Computed values

Compound & Space group & Case & Functional & Remark & Result & experiment \\
\hline
B11 TiAg & P4/nmm & (100) surface, 7.2 Å film & LDA & - & work function Φ 4.0 eV & - \\
Cd2Zn3S3Se2 & R3m & - & HSE06 & - & computed energy band gap 2.4 eV & - \\
Mn3AlC & Pm-3m & - & r2SCAN & - & V/N 12 A^3/atom & - \\
sulvanite-type Cu$_{3}$VSe$_{4}$ & - & neutral Se self-interstitial, 32-atom cell, chemical potentials of the pure elements & r2SCAN & - & formation energy E$_{f}$ 2.2 eV & - \\
CdScInO$_{4}$(11$\bar{2}$0) surface & R3m & film 3.5 angstroms in thickness & r2SCAN & - & CBM depth below vacuum 3.8 eV & - \\
HfTiS4 & C2/c & - & PBE+D3(BJ) & - & V/N 20 A^3/atom & - \\
CsRbSCl$_{6}$ & F$\bar{4}$3m & Ga-for-S substitution, 1 in every 4 substituted & PBEsol & doubtful: the moment doesn't fit the electron count, so bands are partly filled on this k-mesh & net magnetic moment of the simulation cell (spin only) 0.647 μB; largest atomic spin magnetic moment 0.025 μB & - \\
In$_{2}$MnFeO$_{6}$ & P$\bar{6}$m2 & - & PBEsol & not the ground state & DOS within ~0.4 eV of E$_{F}$ 0.186 states/eV per atom; spin polarization near the Fermi level -11.90 %; largest atomic spin magnetic moment 3.658 μB & - \\
CsRb3Na2O6 & Pmm2 & - & r2SCAN & - & V/N 21 A^3/atom & - \\
Cu3Au-type AuAg$_{3}$ & - & - & r2SCAN & - & unit-cell parameter a 4.109 Å & - \\
wurtzite CdS & - & - & HSE06@PBE & - & computed smallest direct gap 2.115 eV & band gap 2.42 eV (bulk) \\
InGaAlN$_{3}$(0 0 1) surface & P2$_{1}$ & film 9.8 angstroms in thickness & PBE0@PBE & - & CBM depth below vacuum 3.9 eV & - \\
PdNi$_{2}$(11$\bar{2}$0) surface & P$\bar{3}$m1 & film 6.5 angstroms in thickness & PBEsol & - & surface energy σ 2.2 J m-2 & - \\
TiWTa$_{4}$Al$_{18}$ & Cmmm & - & PBE & - & ΔE$_{f}$ -0.3 eV atom⁻¹ & - \\
ordered SnS$_{0.5}$Se$_{1.5}$ & Cm & - & PET-OMat-S+D3(BJ) (machine-learned potential) & - & frequency of the lowest Γ-point optical mode (negative values denote imaginary frequencies) 65.76 cm^-1 & - \\
GeBi$_{4}$Te$_{7}$ & P$\bar{3}$m1 & neutral Ge on the Bi site (site 2 of 2), cell size N$_{atoms}$ = 36 & rev-vdW-DF2 & - & average outward movement of the atoms coordinating the defect site -0.116 Å; displacement d$_{max}$ of the most displaced host atom 0.169 Å & - \\
SnGe$_{2}$SeTe$_{2}$ & Cm & - & MACE-MPA-0 (machine-learned potential) & without LO-TO splitting & ω$_{max}$(Γ) 171 cm^-1 & - \\
ordered LiCd$_{0.5}$Zn$_{0.5}$P(11$\bar{2}$0) surface & R3m & film 8.4 angstroms in thickness & PBE & - & valence band maximum below the vacuum level 4.2 eV & - \\
alpha-Si$_{3}$N$_{4}$ & - & Bi-for-Si substitution (site 2 of 2), 1 in every 12 substituted & PET-OMat-S (machine-learned potential) & - & ΔE$_{sub}$ 7.9 eV & - \\
LuHf$_{2}$Zr(11$\bar{2}$0) surface & P$\bar{6}$m2 & film 8.1 angstroms in thickness & PBE & - & DOS within ~0.2 eV of E$_{F}$ 1.120 states/eV per atom & - \\
WSeS & P$\bar{6}$m2 & Sb-for-S substitution (site 1 of 2), 1 in every 12 substituted & r2SCAN & doubtful & net magnetic moment of the simulation cell (spin only) 0.013 μB; largest atomic spin magnetic moment 0.002 μB & - \\
Al$_{2}$H$_{3}$P$_{3}$O$_{9}$ & P6$_{3}$/m & N-for-O substitution (2-fold site), 1 in every 18 substituted & r2SCAN & - & net magnetic moment of the simulation cell (spin only) 1 μB; largest atomic spin magnetic moment 0.505 μB & - \\
Sr$_{2}$NiTeO$_{6}$ & I4/m & neutral interstitial H atom, cell size N$_{atoms}$ = 30 & r2SCAN & - & net magnetic moment of the simulation cell (spin only) 5.094 μB; largest atomic spin magnetic moment 1.594 μB & - \\
TiCu(1 1 0) surface & P4/mmm & film 3.7 angstroms in thickness & PET-MAD-S 1.6 (machine-learned potential) & - & surface energy σ 1.9 J m-2 & - \\